DFT results

Si(100)-2×1 surface with one NH2 and one H per dimer and all NH2 groups aligned on one side of the row, reaction N-H* + GaMe3 → N-GaMe2* + CH4 (first ligand exchange), cell area 1.18 nm² by r2SCAN+rVV10 -> ZPE(TS) − ZPE(adsorbed reactants) -0.16 eV, zero-point correction to E_TS − E(separated reactants) -0.06 eV, zero-point energy correction to the adsorption energy before reaction 0.11 eV, zero-point contribution to the reaction energy, with reactants and products each at infinite separation 0.01 eV
H-terminated Si(001)-(2×1), reaction BCl3(g) + H* → BCl2* + HCl(g) (exchange with a surface group; the two bonds swap partners) at a surface Ge atom next to Ge, 2.36 nm² supercell by r2SCAN+rVV10 -> difference in zero-point energy between the transition state and the adsorbed state -0.07 eV, zero-point vibrational contribution to the energy of the activated complex, relative to the separated reactants -0.06 eV, zero-point energy correction to the adsorption energy before reaction 0.01 eV, ΔE_ZPE of the overall reaction, from separated reactants to separated products -0.04 eV
noncrystalline SiO2 surface with 4.1 OH per 100 Å², etch step (*O)2Si(OH)2 + H2O(g) → (*O)Si(OH)3 + *OH (H2O breaking the Si-O back bond, with a neighbouring group of the surface as the proton's relay; once the site has reacted with 1 H2O), reaction site: Si, initial bonds to O: 1.62, 1.63, 1.63 and 1.64 Å, bond broken: 1.64 Å, cell area: 1.45 nm² by r2SCAN+rVV10 (remark: one patch of a glass that a learned potential made; one site of one small amorphous model; the surface is metastable, as it has a lower form) -> change in zero-point energy from the adsorbed reactant to the transition state -0.10 eV, zero-point energy difference, transition state minus isolated reactants 0.01 eV, ZPE correction to the reactant adsorption energy 0.11 eV, zero-point vibrational energy (ZPVE) contribution to the reaction energy from isolated reactants to product 0.09 eV
β-Si3N4 (0001) surface with NH2 and NH densities of 6.0 and 6.0 nm⁻², respectively, reaction N-InMe2* + NH3 → N-InMe(NH2)* + CH4 (co-reactant's ligand exchange; following N-H* + InMe3 → N-InMe2* + CH4; the grafted In is bonded to one N and two NH2 of the surface), 1.50 nm² supercell by r2SCAN+rVV10 -> difference in zero-point energy between the transition state and the adsorbed state -0.15 eV, zero-point vibrational contribution to the energy of the activated complex, relative to the separated reactants -0.07 eV, zero-point energy correction to the adsorption energy before reaction 0.08 eV, ΔE_ZPE of the overall reaction, from separated reactants to separated products 0.00 eV
H-terminated 4H-SiC(000-1), reaction NH3(g) + H* → NH2* + H2(g) (exchange with a surface group; the two bonds swap partners) at a surface C atom, 0.98 nm² supercell by r2SCAN+rVV10 -> difference in zero-point energy between the transition state and the adsorbed state -0.35 eV, zero-point vibrational contribution to the energy of the activated complex, relative to the separated reactants -0.31 eV, zero-point energy correction to the adsorption energy before reaction 0.03 eV, ΔE_ZPE of the overall reaction, from separated reactants to separated products -0.20 eV